Calculated properties

formula; symmetry; theory; width of hyperbolic range [eV]; mean interband ε2 from 800 to 2500 nm
ScTiPt2Cu2Al2; No. 115; r2SCAN; 0.00; 22